At the r²SCAN level, FrHgF5 in Imma shows a ρλ product along the least favorable axis of 187 ×10⁻¹⁶ Ω m² and a transport spin polarisation of -50 %.
At the r²SCAN level, Pt2Y6S in P2_1/c shows a ρλ product along the least favorable axis of 39.3 ×10⁻¹⁶ Ω m² and a transport spin polarisation of -14 %.